First-principles data

When Y4PtPTe2 [P2/m] is calculated with r2SCAN+rVV10, the B0 is 72 GPa.
When Sr6Ag3N [P21/c] is calculated with r2SCAN, the closest Sr–N contact distance is 2.60 Å and the closest Sr–Ag contact distance is 3.15 Å.